First-principles data

Cu₂O (space group Pn3̄m, No. 224), Zn(Cu), charge -1, atom: O with 3 Cu at 1.83 to 1.88 Å and 1 Zn at 1.98 Å, 2.0 Å from the defect by r2SCAN ΔSCF (remark: such values missed their lab check) => initial-state part of the O 1s shift (relative to the perfect crystal) -0.79 eV
SiO₂ film on a relaxed Si₀.₂₅Ge₀.₇₅(001) substrate, O atom (bonded to 2 Si at 1.62 to 1.67 Å with an angle of 119°; 3.1 Å from the defect's centre; 0.4 Å into the amorphous SiO2 from the interface) at a Ge dangling bond (backed by two Si and one Ge) (charge 0; spin moment 1 μB; 1.4 Å into the Si0.25Ge0.75 from the interface) in a stack by PBEsol ΔSCF on HSE06 geometries (remark: atoms' shifts narrowly missed their lab check; one small model of the interface; the alloy is an ordered stand-in) => initial-state part of the O 1s shift (relative to the mean line inside the amorphous SiO2 without the defect) -0.16 eV, final-state (screening) part of the O 1s shift (relative to the mean line inside the amorphous SiO2 without the defect) -1.21 eV
HfSiO₄ (space group I4₁/amd, No. 141), F(O)-V(Hf) pair, charge -1, atom: O with 1 O at 1.49 Å and 1 Si at 1.70 Å, 1.9 Å from the defect by r2SCAN ΔSCF (remark: such values missed their lab check) => initial-state part of the O 1s shift (relative to the perfect crystal) 1.82 eV
clean (0001) face of Al₂O₃ in the alpha phase, O atom (bonded to C, and to Al of the surface; O-C 1.24 Å, O-surface Al 1.95 Å) of intact adsorbed dicobalt hexacarbonyl tert-butylacetylene, areal coverage of 0.73 per square nanometer by r2SCAN ΔSCF on r2SCAN+rVV10 geometries (remark: its lab check passed, but had no case like this; a bond of the surface opens) => initial-state part of the O 1s shift (relative to the substrate's own line) 2.44 eV
bare monoclinic HfO2(-111), O atom (in C12H10Co2O6; bonded to C, and to Hf of the surface; O-C 1.17 Å, O-surface Hf 2.55 Å; one of 2 alike) of reacted dicobalt hexacarbonyl tert-butylacetylene (rearranged), coverage 0.76 per nm² by r2SCAN ΔSCF on r2SCAN+rVV10 geometries (remark: not checked against measurements; other products may be lower) => initial-state part of the O 1s shift (relative to O bonded to C in gaseous CCTBA) 0.66 eV
hydroxylated hexagonal La₂O₃(0001) (10.0 OH/nm²), surface O atom (bonded to 2 H and 2 La; donating 2 H bonds to O; 0.3 Å above the adsorbate-free surface's top heavy atom) beside reacted acetic acid (split into C2H3O2 (on La) and H (on O)), areal coverage of 0.83 per square nanometer by r2SCAN ΔSCF on r2SCAN+rVV10 geometries (remark: its lab check passed, but had no case like this; one of several forms of this termination; the surface is metastable, as it has a lower form; the substrate's O line converged slowly; other products may be lower) => initial-state part of the O 1s shift (relative to the substrate's own line) 2.07 eV
a-Al₂O₃-coated a-SiO₂, O atom (bonded to 2 Si at 1.61 to 1.62 Å with an angle of 150°; 2.3 Å from the defect's centre; 6.5 Å into the amorphous SiO2 from the other interface) at an O vacancy (charge +1; spin moment 1 μB; 5.9 Å into the amorphous SiO2 from the interface) in a stack by PBEsol ΔSCF on HSE06 geometries (remark: atoms' shifts narrowly missed their lab check; one small model of the interface) => initial-state part of the O 1s shift (relative to the same atom without the defect) 0.97 eV, final-state (screening) part of the O 1s shift (relative to the same atom without the defect) -0.27 eV
adsorbate-free CoSi₂(111) cut to expose an intact Si-Co-Si sandwich layer, O atom (bonded to C and Ti) of intact adsorbed Ti(OMe)4, areal coverage of 0.91 per square nanometer by r2SCAN ΔSCF on r2SCAN+rVV10 geometries (remark: not checked against measurements) => initial-state part of the O 1s shift (relative to O bonded to C and Ti in gaseous Ti(OMe)4, after adding the adsorbate-free surface's work function) 2.20 eV
hydroxylated (111) surface of bixbyite-type In₂O₃ with a bridging OH coverage of 3.4 nm⁻², O atom (in C2H6InO3; bonded to C and O) of the adsorbed product of the step O-InMe2* + O3 → O-InMe(CH2-OOOH)* (earlier: InMe3 binds at O-H and loses Me as CH4), areal coverage of 0.56 per square nanometer by r2SCAN ΔSCF on r2SCAN+rVV10 geometries (remark: not checked against measurements; the product may have lower forms) => initial-state part of the O 1s shift (relative to O bonded to O in gaseous O3) -1.34 eV
β-Ga2O3 (space group C2/m), Ca on Ga's site next to Li on Ga's site, charge -1, on the Ga site with 4 O at 1.84 to 1.87 Å and the Ga site with 6 O at 1.94 to 2.07 Å, atom: O with 1 O at 1.50 Å, 1 Li at 1.92 Å, 1 Ga at 2.01 Å and 1 Ca at 2.36 Å, 1.9 Å from the defect by r2SCAN ΔSCF (remark: such values missed their lab check) => initial-state part of the O 1s shift (relative to the same site in the perfect crystal) 1.14 eV
α-cristobalite SiO₂(101) with 4.9 Q³ silanols/nm², O atom (in C2H7NOSb; bonded to H and Sb; accepting an H bond from O) of the adsorbed product of the step O-Sb(NMe2)2* + H2O → O-Sb(NMe2)(OH)* + HNMe2 (earlier: Sb(NMe2)3 binds at O-H and loses NMe2 as HNMe2), areal coverage of 0.61 per square nanometer by r2SCAN ΔSCF on r2SCAN+rVV10 geometries (remark: not checked against measurements; the product may have lower forms) => initial-state part of the O 1s shift (relative to O bonded to 2 H in gaseous H2O) 1.08 eV
chlorinated rutile TiO2(110), with 2.6 terminal Cl and 2.6 bridging Cl per nm², O atom (bonded to Ru; one of 2 alike) of intact adsorbed RuO4, areal coverage of 0.87 per square nanometer by r2SCAN ΔSCF on r2SCAN+rVV10 geometries (remark: its lab check passed, but had no case like this) => initial-state part of the O 1s shift (relative to the substrate's own line) 2.21 eV
β-Si₃N₄(101̄0) surface with 4.5 NH₂ and 4.5 NH groups per nm², O atom (bonded to N and Si of the surface) of adsorbed atomic O, areal coverage of 0.76 per square nanometer by r2SCAN ΔSCF on r2SCAN+rVV10 geometries (remark: not checked against measurements; at best metastable, as a reacted form is lower; a bond of the surface opens) => initial-state part of the O 1s shift (relative to O bonded to 2 H in gaseous H2O) 0.17 eV
pristine (1̄11) facet of m-ZrO₂, O atom (bonded to O, and to 2 Zr of the surface) of intact adsorbed O3, areal coverage of 0.75 per square nanometer by r2SCAN ΔSCF on r2SCAN+rVV10 geometries (remark: its lab check passed, but had no case like this) => initial-state part of the O 1s shift (relative to the substrate's own line) 1.47 eV